First-principles data

When Ca3Ga3As4 (P21/m) is calculated with r²SCAN, the mass density is 4.39 g/cm³, the energy relative to competing phases is 18 meV per atom and the cohesive energy is 3.56 eV/atom.
We ran r2SCAN+U on Nb₃Cr₂O₁₀ (P4₂/mnm, #136) and found that its mass density is 5.44 g/cm³ and its energy relative to competing phases is 7 meV per atom.
We ran r²SCAN on TaInF₃ (P1, #1) and found that its mass density is 6.35 g/cm³, its energy relative to competing phases is 37 meV per atom, its cohesive energy is 5.07 eV/atom and its total DOS at the Fermi energy is 0.11 per eV per atom.
When Mg3BiAs2P (P3m1) is calculated with r2SCAN+rVV10, the mass density is 4.83 g/cm³, the energy relative to competing phases is 41 meV per atom, the cohesive energy is 3.07 eV/atom and the total DOS at the Fermi energy is 0.06 per eV per atom.
We ran r²SCAN on Ba2Ru2ZnSb4 (P2/m) and found that its mass density is 7.04 g/cm³, its energy relative to competing phases is 109 meV per atom, its cohesive energy is 3.73 eV/atom and its total DOS at the Fermi energy is 0.30 per eV per atom.
We ran r2SCAN+rVV10 on ScHfC₂N₅ (Cc, #9) and found that its mass density is 5.25 g/cm³, its energy relative to competing phases is 178 meV per atom and its cohesive energy is 6.48 eV/atom.
We ran r²SCAN on Mn3Co4Ga (I4/mmm) and found that its mass density is 8.54 g/cm³, its energy relative to competing phases is 46 meV per atom, its cohesive energy is 4.09 eV/atom and its total DOS at the Fermi energy is 0.62 per eV per atom.
We ran r2SCAN+U+rVV10 on Ni₂NdSbO₆ (P2₁2₁2₁, #19) and found that its mass density is 6.79 g/cm³ and its energy relative to competing phases is 42 meV per atom.
We ran r2SCAN+rVV10 on WSi2O7 (P42/mmc) and found that its mass density is 3.64 g/cm³, its energy relative to competing phases is 239 meV per atom and its cohesive energy is 6.32 eV/atom.
We ran r2SCAN+U+rVV10 on V2MoO7 (P21) and found that its mass density is 4.85 g/cm³ and its energy relative to competing phases is 21 meV per atom.
We ran r²SCAN on Al₆CuPd₃Fe₂ (P3̄m1, #164) and found that its mass density is 6.78 g/cm³, its energy relative to competing phases is 40 meV per atom, its cohesive energy is 4.47 eV/atom and its total DOS at the Fermi energy is 0.38 per eV per atom.
When TiLaGe₃ (P6₃/mmc, #194) is calculated with r²SCAN, the mass density is 6.58 g/cm³, the energy relative to competing phases is -58 meV per atom, the cohesive energy is 4.82 eV/atom and the total DOS at the Fermi energy is 0.25 per eV per atom.
When TaIrSi (Pnma) is calculated with r²SCAN, the mass density is 15.14 g/cm³, the energy relative to competing phases is -172 meV per atom, the cohesive energy is 7.46 eV/atom and the total DOS at the Fermi energy is 0.17 per eV per atom.
When Sn₂BaO₅ (C2/m, #12) is calculated with r²SCAN, the mass density is 6.67 g/cm³, the energy relative to competing phases is 100 meV per atom and the cohesive energy is 4.99 eV/atom.
We ran r²SCAN on IrFeY (Cmcm, #63) and found that its mass density is 10.79 g/cm³, its energy relative to competing phases is 38 meV per atom, its cohesive energy is 5.86 eV/atom and its total DOS at the Fermi energy is 0.55 per eV per atom.
When B₅C₃₆N₅ (P3m1, #156) is calculated with r²SCAN, the mass density is 2.18 g/cm³, the energy relative to competing phases is 4 meV per atom, the cohesive energy is 7.45 eV/atom and the total DOS at the Fermi energy is 0.00 per eV per atom.
We ran PBEsol on Mo₄Be₃ZnN₈ (Cm, #8) and found that its mass density is 6.69 g/cm³ and its energy relative to competing phases is 40 meV per atom.
We ran r²SCAN on Mn₄TiZr (R3m, #160) and found that its mass density is 6.43 g/cm³, its energy relative to competing phases is 27 meV per atom, its cohesive energy is 4.00 eV/atom and its total DOS at the Fermi energy is 0.69 per eV per atom.
We ran r²SCAN on Lu₄O₅ (I2₁2₁2₁, #24) and found that its mass density is 9.32 g/cm³, its energy relative to competing phases is 59 meV per atom and its cohesive energy is 7.02 eV/atom.
We ran r²SCAN on CdZnTe2 (I-42d) and found that its mass density is 5.67 g/cm³, its energy relative to competing phases is 5 meV per atom and its cohesive energy is 2.33 eV/atom.
When ZnGa2O2 (P21/c) is calculated with r²SCAN, the mass density is 5.45 g/cm³, the energy relative to competing phases is 55 meV per atom, the cohesive energy is 3.93 eV/atom and the total DOS at the Fermi energy is 0.06 per eV per atom.
We ran r²SCAN on AuRb (Cmcm, #63) and found that its mass density is 6.51 g/cm³, its energy relative to competing phases is -14 meV per atom and its cohesive energy is 2.40 eV/atom. Measurements on AuRb (CsCl type, Pm-3m) find a density of 6.78 g/cm³.
We ran r²SCAN on Mg3Pt5F24 (R-3) and found that its mass density is 6.22 g/cm³ and its cohesive energy is 3.85 eV/atom.
We ran r2SCAN+rVV10 on α-PbO (P4/nmm) and found that its mass density is 9.34 g/cm³, its energy relative to competing phases is -197 meV per atom and its cohesive energy is 4.25 eV/atom. Measurements on it find a density of 9.355 g/cm³ (tetragonal) and a cohesive energy of 3.4214 eV per atom (red, 0 K).
When Bi₄B₁₈SeS₁₇ (P3̄m1, #164) is calculated with r2SCAN+rVV10, the mass density is 3.98 g/cm³, the energy relative to competing phases is 45 meV per atom and the cohesive energy is 4.86 eV/atom.
We ran r²SCAN on Ga₃Cu₈Ti₅ (P4/mmm, #123) and found that its mass density is 7.26 g/cm³, its energy relative to competing phases is 55 meV per atom, its cohesive energy is 4.15 eV/atom and its total DOS at the Fermi energy is 0.50 per eV per atom.
We ran r2SCAN+rVV10 on MoRuIn₂Se₆ (P1, #1) (no spin) and found that its mass density is 6.13 g/cm³ and its cohesive energy is 4.01 eV/atom.
When WRu₂O₆ (P2/c, #13) is calculated with r²SCAN, the mass density is 8.50 g/cm³, the energy relative to competing phases is 44 meV per atom and the cohesive energy is 5.76 eV/atom.
We ran r2SCAN+U on Ni3TiO5 (P21/m) and found that its mass density is 5.45 g/cm³.
When GaFeTi (Pnma, #62) is calculated with r²SCAN, the mass density is 6.67 g/cm³, the cohesive energy is 4.39 eV/atom and the total DOS at the Fermi energy is 0.568 per eV per atom.
When In₇Ge₃ (P3̄m1, #164) is calculated with r²SCAN, the mass density is 6.44 g/cm³, the cohesive energy is 2.83 eV/atom and the total DOS at the Fermi energy is 0.30 per eV per atom.
We ran r2SCAN+rVV10 on Rb2HgSnTe4 (I-42m) and found that its mass density is 5.77 g/cm³, its energy relative to competing phases is -28 meV per atom and its cohesive energy is 2.67 eV/atom.